Calculated properties

HISS run on zincblende Si0.5Ge0.5, boron at an interstitial site (B_i), atomically ordered alloy, net magnetization 0 μB/cell (q = +1), 1 μB/cell (q = 0), metastable structure at q = +1 (remark: one charge is never the lowest (negative U); such values missed their lab check) finished: emission linewidth at 0 K for hole capture by the 0 charge state = 0.15 eV
r2SCAN run on hexagonal GaN, iridium at an interstitial site (Ir_i), net magnetization 1 μB (q = 0), 0 μB (q = -1) (remark: such values missed their lab check) finished: emission linewidth at 0 K for hole capture by the -1 charge state = 0.41 eV
HISS run on zinc-blende GaAs in F-43m, Mn on Ga's site, net spin 4 μB at charge 0 and 5 μB at charge -1 (remark: depends on the cell's size; such values missed their lab check) finished: emission linewidth at 0 K for electron capture by the 0 charge state = 0.09 eV
HISS run on wurtzite AlN in P63mc, Sn on Al's site, net spin 0 μB at charge +1 and 1 μB at charge 0 (remark: one charge is never the lowest (negative U); such values missed their lab check) finished: emission linewidth at 0 K for hole capture by the 0 charge state = 0.60 eV
HSE06 run on α-quartz SiO2 in P3221, P on O's site, net spin 2 μB at charge +1 and 1 μB at charge 0 (remark: the spin is unsure; such values missed their lab check) finished: emission linewidth at 0 K for electron capture by the +1 charge state = 0.63 eV, emission linewidth at 0 K for hole capture by the 0 charge state = 0.60 eV
DD-r2SCAN run on C in Fd-3m, #227, substitutional beryllium atom (Be_C), net magnetization 2 μB (q = 0), 1 μB (q = -1) (remark: the spin is unsure; such values missed their lab check) finished: emission linewidth at 0 K for hole capture by the -1 charge state = 0.40 eV
DD-r2SCAN run on monoclinic Ga2O3, gallium vacancy defect (v_Ga), Ga sublattice position coordinated by 4 O atoms, mean separation 1.84 Å, total spin magnetization 2 μB (charge state +1), 1 μB (charge state 0) (remark: the same atoms are lower as another defect; one charge is never the lowest (negative U); such values missed their lab check) finished: emission linewidth at 0 K for electron capture by the +1 charge state = 0.55 eV
HISS run on 4H-SiC in P63mc, Be on C's site, on the quasi-cubic site of C, net spin 1 μB at charge +3 and 0 μB at charge +2 (remark: it has rearranged away from the named sites; a lower electronic state was found; such values missed their lab check) finished: emission linewidth at 0 K for electron capture by the +3 charge state = 0.46 eV
HSE06 run on diamond-cubic Ge in Fd-3m, #227, substitutional silver atom (Ag_Ge), net magnetization 1 μB (q = -2), 0 μB (q = -3) (remark: such values missed their lab check) finished: emission linewidth at 0 K for hole capture by the -3 charge state = 0.07 eV
HISS run on diamond cubic Si in Fd-3m, Sn on Si's site next to interstitial Si, net spin 0 μB at charge +2 and 1 μB at charge +1 (remark: one charge is never the lowest (negative U); such values missed their lab check) finished: emission linewidth at 0 K for hole capture by the +1 charge state = 0.21 eV
DD-r2SCAN run on monoclinic ZrO2 in P2_1/c, #14, sulfur dopant on an oxygen site (S_O), O site type: 3 × Zr at mean 2.09 Å, spin polarization 1 μB at q = +5 and 0 μB at q = +4, metastable minimum used for q = +4 (remark: it has rearranged away from the named sites; one charge is never the lowest (negative U); an unsure charge correction; such values missed their lab check) finished: emission linewidth at 0 K for electron capture by the +5 charge state = 0.58 eV
DD-r2SCAN run on β-Si3N4 in P63/m, N on Si's site, net spin 1 μB at charge -2 and 0 μB at charge -3 (remark: such values missed their lab check) finished: emission linewidth at 0 K for electron capture by the -2 charge state = 0.51 eV, emission linewidth at 0 K for hole capture by the -3 charge state = 0.68 eV
HSE06 run on baddeleyite-type HfO2, rhenium dopant on a hafnium site (Re_Hf), total magnetic moment 3 μB for q = -2 and 2 μB for q = -3, metastable configuration at q = -3 (remark: one charge is never the lowest (negative U); the spin is unsure; the host also self-traps holes; such values missed their lab check) finished: emission linewidth at 0 K for hole capture by the -3 charge state = 0.47 eV
HISS run on InGaZnO4 in P2/m, #10, zinc vacancy defect (v_Zn), cation-ordered structure, total magnetic moment 0 μB for q = 0 and 1 μB for q = -1, metastable configuration at q = 0 (remark: one charge is never the lowest (negative U); may be a broken-symmetry spin state; such values missed their lab check) finished: emission linewidth at 0 K for electron capture by the 0 charge state = 0.51 eV
HSE06 run on zincblende InP in F-43m, #216, gallium dopant on a phosphorus site (Ga_P), net magnetization 2 μB (q = 0), 1 μB (q = -1) (remark: the spin is unsure; such values missed their lab check) finished: emission linewidth at 0 K for hole capture by the -1 charge state = 0.15 eV
DD-r2SCAN run on alpha-Al2O3, phosphorus dopant on an oxygen site (P_O), net magnetization 0 μB (q = +7), 1 μB (q = +6) (remark: it has rearranged away from the named sites; one charge is never the lowest (negative U); the same atoms are lower as another defect; an unsure charge correction; such values missed their lab check) finished: emission linewidth at 0 K for electron capture by the +7 charge state = 0.73 eV, emission linewidth at 0 K for hole capture by the +6 charge state = 0.81 eV